First-principles data

At the PBEsol+D3(BJ) level, RbNa2BN2 (I4/mmm, No. 139) shows a directional harmonic mean hole mass ⟨1/m_h*⟩⁻¹ of 2.198 m₀, a shear modulus (VRH average) of 19.36 GPa, a Young's modulus E in the Hill approximation of 51.77 GPa, a second-order elastic constant C11 of 94.71 GPa and a second-order elastic constant C12 of 26.24 GPa.
At the r2SCAN+D3(BJ) level, barium pyroarsenate (Imma, No. 74) shows a directional harmonic mean hole mass ⟨1/m_h*⟩⁻¹ of 1.458 m₀.